{"compound": "amorphous InGaZnO_x (In/Ga/Zn molar ratio 2/2/1)", "system": "In atom (bonded to 5 O; 3.11 Å from the defect) at interstitial H (charge +1; as a hydroxyl; nearest metals Ga at 2.3 Å, Zn at 2.5 Å, Zn at 2.9 Å, In at 3.0 Å and In at 3.1 Å)", "method": "LAK on r2SCAN geometries", "remark": "such values missed their lab check, which had only other elements; a learned potential made the glass; the sign means little, as η is near 1", "¹¹⁵In quadrupolar coupling constant C_Q [MHz]": -141}